Computed values

When Ba2SiB2F14 (C2/m, monoclinic) is calculated with r2SCAN meta-GGA, the V/N is 12.8 Å^3/atom.